AlHI on the mixed aluminum/scandium-terminated Al3Sc (111) surface | rev-vdW-DF2 | shortest Al–Sc bond length between adsorbate and surface 2.68 Å | nearest-neighbor distance from adsorbate Al to surface Al 2.69 Å | shortest H–Sc bond length between adsorbate and surface 2.05 Å | r(Al–H) within the adsorbate 1.68 Å | r(Al–I) within the adsorbate 2.49 Å